DFT results

Co6Hf2ZrSi6 (space group C2/m), Pt substituting for Co (site 2 of 2), 1 in 12 | SG4 | average DOS within approximately ±0.4 eV of the Fermi level 0.552 states/eV per atom
InPd$_3$ (space group Pm$\bar{3}$m, No. 221), Sn replacing In ($\mathrm{Sn_{In}}$), 1 in 8 | LDA | average DOS within approximately ±0.4 eV of the Fermi level 0.756 states/eV per atom
AlPtSc (space group Pnma, No. 62), neutral Sc-on-Pt antisite ($\mathrm{Sc_{Pt}}$), 24-atom cell | HSE06 | average DOS within approximately ±0.4 eV of the Fermi level 0.430 states/eV per atom
GaPd$_5$Y (space group P4/mmm, No. 123) | HSE06 | average DOS within approximately ±0.4 eV of the Fermi level 0.238 states/eV per atom
InNb$_3$ (space group Pm$\bar{3}$n, No. 223), Pb replacing In ($\mathrm{Pb_{In}}$), 1 in 8 | r2SCAN | average DOS within approximately ±0.4 eV of the Fermi level 1.235 states/eV per atom
Au2In (space group I4/mmm), Pd substituting for Au, 1 in 18 | HSE06 | average DOS within approximately ±0.4 eV of the Fermi level 0.294 states/eV per atom
Co$_4$Ge$_3$La$_2$P (space group P4mm, No. 99), Y replacing La ($\mathrm{Y_{La}}$) (next to 8 Co, 6 Ge, 4 La and 4 P), 1 in 6 | r2SCAN (remark: doubtful) | average DOS within approximately ±0.4 eV of the Fermi level 0.593 states/eV per atom | electron spin polarization in an energy window around E$_F$ 5.26 % | total spin magnetic moment of the cell 7.055 μ_B | largest atomic spin magnetic moment 1.007 μ_B
Al2InGa3As2Sb4 (space group C2) | PBEsol | average DOS within approximately ±0.4 eV of the Fermi level 0.383 states/eV per atom
Al$_6$Ru (space group Cmcm, No. 63) | BEEF-vdW | average DOS within approximately ±0.4 eV of the Fermi level 0.282 states/eV per atom
GeLa$_2$Rh$_3$ (space group R$\bar{3}$m, No. 166), neutral La-on-Rh antisite ($\mathrm{La_{Rh}}$), 24-atom cell | HSE06 | average DOS within approximately ±0.4 eV of the Fermi level 0.432 states/eV per atom
A15 Mo$_3$Pt (space group Pm$\bar{3}$n, No. 223), Ir replacing Pt ($\mathrm{Ir_{Pt}}$), 25% Ir | HSE06 (remark: doubtful) | average DOS within approximately ±0.4 eV of the Fermi level 0.864 states/eV per atom
awaruite (FeNi$_3$), W replacing Ni ($\mathrm{W_{Ni}}$), 1 in 24 | HSE06 | average DOS within approximately ±0.4 eV of the Fermi level 0.251 states/eV per atom | electron spin polarization in an energy window around E$_F$ 10.93 % | total spin magnetic moment of the cell 43.18 μ_B | largest atomic spin magnetic moment 3.487 μ_B
Cu2BiO4 (space group C2/c), Sn substituting for Bi, 1 in 4 | r2SCAN | average DOS within approximately ±0.4 eV of the Fermi level 0.251 states/eV per atom | electron spin polarization in an energy window around E$_F$ 58.07 % | total spin magnetic moment of the cell 4.977 μ_B | largest atomic spin magnetic moment 0.524 μ_B
Ba$_3$BiO$_9$Sc$_2$ (space group P$\bar{3}$m1, No. 164), neutral Ba vacancy defect ($\mathrm{Vac_{Ba}}$) (site 2 of 2), 30-atom cell | PBEsol | average DOS within approximately ±0.4 eV of the Fermi level 0.792 states/eV per atom
Ge$_2$PtRh (space group Pmn2$_1$, No. 31) | r²SCAN+rVV10 | average DOS within approximately ±0.4 eV of the Fermi level 0.212 states/eV per atom
Pd2In3 (space group P-3m1), Ti substituting for In (11-fold site), 11.1% Ti | HSE06 | average DOS within approximately ±0.4 eV of the Fermi level 0.308 states/eV per atom